La2FeNi3As4 (P-4m2) / r2SCAN / bulk modulus 115 GPa
BiInO2 (R-3m, no. 166) / r2SCAN / bulk modulus 125 GPa
Ba3LaMg4 (P4/mmm, no. 123) / r2SCAN / bulk modulus 20 GPa
Ca3ZnAl3Ge2 (P-62m, no. 189) / r2SCAN / bulk modulus 62 GPa
TbPtGa (Pnma, no. 62) / r2SCAN / bulk modulus 123 GPa
Sc5Co2Al4 (Pbam, no. 55) / r2SCAN / bulk modulus 90 GPa
CoIn6Sn2 (P-62m, no. 189) / r2SCAN / bulk modulus 51 GPa
Ag5Al3 (C2/m, no. 12) / r2SCAN / bulk modulus 106 GPa